Simulation summary

Task: estimate the r²SCAN result for Rh2CuGa (space group P4/mmm).
Answer: width of the hyperbolic frequency range 0.00 eV and mean ε2 over 800–2500 nm (interband only, no Drude term) 34

Q: What does r²SCAN give for InAgY (space group P63/mmc)?
A: The width of the hyperbolic frequency range is 0.00 eV and the mean ε2 over 800–2500 nm (interband only, no Drude term) is 18.

Task: estimate the r²SCAN result for Hf4C2Bi (space group R-3m).
Answer: width of the hyperbolic frequency range 0.00 eV and mean ε2 over 800–2500 nm (interband only, no Drude term) 40

Q: What does r²SCAN give for Ga3Cu4Y2Ge (space group P-4m2)?
A: The width of the hyperbolic frequency range is 0.00 eV and the mean ε2 over 800–2500 nm (interband only, no Drude term) is 29.

Task: estimate the r²SCAN result for Al3Cu6PdLa2 (space group P2/m).
Answer: width of the hyperbolic frequency range 0.00 eV and mean ε2 over 800–2500 nm (interband only, no Drude term) 43

Task: estimate the r²SCAN result for Zr3HfC2S2 (space group P3m1).
Answer: width of the hyperbolic frequency range 0.00 eV and mean ε2 over 800–2500 nm (interband only, no Drude term) 34

Task: estimate the r²SCAN result for Ga2Ag10Ba (space group Fmmm).
Answer: width of the hyperbolic frequency range 0.00 eV and mean ε2 over 800–2500 nm (interband only, no Drude term) 53

Task: estimate the r²SCAN result for Nb5Ti (space group C2/m).
Answer: width of the hyperbolic frequency range 0.00 eV and mean ε2 over 800–2500 nm (interband only, no Drude term) 55